First-principles data

crystal; symmetry; system; functional; remark; atomic p spin population ρ_p (PAW sphere) [electrons]
o-hafnium(IV) oxide; Pca2₁; Zr at the Hf position (ZrHf), charge -1, spin 1/2, about C1 symmetry, nucleus: O with 2 Hf at 2.02 to 2.07 Å and 1 Zr at 2.16 Å, 2.16 Å from the atom with the most spin; DFT-HSE06; the electron may be partly the host's own; -0.003
hafnium zirconate (HfZrO₄); Pc; defect pair of Sc at the Hf position and Ta at the Hf position (ScHf–TaHf), polar orthorhombic phase, Hf and Zr in alternate (001) planes, charge +1, spin 1/2, about C1 symmetry, nucleus: O with 1 Hf at 2.02 Å, 1 Zr at 2.13 Å and 1 Sc at 2.15 Å, 2.68 Å from the atom with the most spin; DFT-HSE06; -; 0.044
wurtzite AlN; P63mc; Li on Al's site next to Sc on Al's site, charge 0, spin 1, about Cs symmetry, nucleus: Li with 4 N at 1.91 to 2.16 Å, part of the defect, 2.15 Å from the atom with the most spin; DFT-HSE06; -; 0.008
monoclinic zirconium(IV) oxide; P2₁/c; defect pair of Al at the Zr position and C at the O position (AlZr–CO), charge 0, spin 1/2, on the O site with 3 Zr at a mean 2.09 Å, about C1 symmetry, nucleus: O with 3 Zr at 2.10 to 2.19 Å, 2.76 Å from the atom with the most spin; DFT-HSE06; this charge is never the stable one; 0.025